Calculated properties

DFT (PBEsol) gives the (11-20) surface of Pb2SSe [P3m1] (10.1 Å film) an ionization potential of 4.44 eV.